Simulation summary

crystal & symmetry & system & method & remark & electron band mass [m₀] \\
\hline
C$_3$H$_8$ClNO$_4$ & No. 14 & at a pressure of 3 GPa & LDA & - & 1.37 \\
urea (CH$_4$N$_2$O) & No. 113 & at a pressure of 2 GPa & rVV10 & - & 0.73 \\
Sn3Si2GeN8 & Cm & at 10 GPa & MVS & - & 0.34 \\
CdI$_3$ & No. 5 & - & mBEEF & doubtful & 1.59 \\
Mg2Zn3O5 & Imm2 & -4.5% biaxial strain in the (001) plane & GGA-PBEsol & - & 0.24 \\
hafnium silicate & No. 65 & - & mBJ & - & 0.62 \\
ordered Mg$_{0.25}$Cd$_{0.25}$Zn$_{0.5}$S & No. 121 & (001) in-plane biaxial strain of +2.25%, no out-of-plane cell relaxation & r²SCAN & - & 0.21 \\
Mg$_2$Ta$_2$O$_7$ & No. 12 & - & r²SCAN & - & 1.81 \\
SrAuSeF & No. 129 & - & HSE06 & - & 0.27 \\
germanium tetrafluoride & No. 15 & (010) biaxial strain, ε = +2% & r²SCAN+D3(BJ) & - & 0.72 \\
carbon dioxide & No. 136 & - & optB88-vdW & - & 0.74 \\
cubic strontium stannate & - & (111) biaxial strain, ε = -1.5% & HSE06 & - & 0.24 \\
C$_2$H$_8$IN & No. 12 & - & rVV10 & - & 0.80 \\
LaTaN2O & P4mm & - & HSE06 & - & 0.22 \\
YAl$_3$B$_2$N$_6$ & No. 156 & at a pressure of 10 GPa & r²SCAN & doubtful & 1.82 \\
indium selenoiodide & No. 156 & at the lattice parameters of InSeBr & WC & - & 0.34 \\